First-principles data

crystal  space group  theory  volume-normalized absorption cross section of a small nanosphere in water (400–700 nm) [μm²/μm³]  volume-normalized absorption cross section of a small nanosphere in water (700–1350 nm) [μm²/μm³]
Sr2RhGa2  C2/m  r2SCAN  26  6.1
NaTeBr4  Cccm, No. 66  r²SCAN+rVV10  45  7.4
Ni2MnGe  Cmcm, No. 63  r2SCAN  15  5.6
Ba2La4Sb3O2  I4/mmm, No. 139  r²SCAN+rVV10  11  11
Pd12In3Ge  P4/mmm, No. 123  r2SCAN  14  3.8
ordered LaZn2Ga1.5Al0.5  P-4m2, No. 115  r2SCAN  12  5.3
Zr6TiAs2  P-62m, No. 189  r2SCAN  16  4.0
Pt9Ga3B4  P-62c, No. 190  r2SCAN  13  5.5
Y2Cu2Al  Immm, No. 71  r2SCAN  30  4.3
Sc3AsN  Cmcm, No. 63  r2SCAN  13  8.4
La3Au7Si4  C2/m, No. 12  r2SCAN  16  4.8
Hf3Zn  Pm-3m, No. 221  r2SCAN  16  3.7
WRu2  C2/m, No. 12  r2SCAN  7.5  2.8
CaAgIn  P-62m, No. 189  r2SCAN  26  4.7
Mn3Ni  P4/mmm  r2SCAN  15  8.5
Mg7In4  P-6m2, No. 187  r2SCAN  6.8  2.6
Ti2Co3Pt3  Pmmm  r2SCAN  7.0  1.6
InTaS2  P63/mmc  r2SCAN  18  9.5
La3P2  P-3m1, No. 164  r²SCAN+rVV10  13  13
Mg5Au4Ga4  I4/m  r2SCAN  9.3  2.2
MnFe2Co  I4/mmm, No. 139  r2SCAN  9.0  3.6
Pd5AgAs  P4/mmm, No. 123  r2SCAN  18  5.0
CaIn2Ge2  P-3m1, No. 164  r2SCAN  6.8  1.3
Ta4W3  Cm, No. 8  r2SCAN  13  5.3